Calculated properties

r2SCAN meta-GGA run on chlorine at the Σ3 (112)[1-10] symmetric tilt grain boundary in fcc copper, solute replacing Cu at 2.5 Å from the GB plane, coverage of 1 atom per 0.63 nm² (remark: this method missed its lab check) finished: solute segregation energy, referenced to a substitutional site in bulk Cu (negative values favour segregation) = -0.42 eV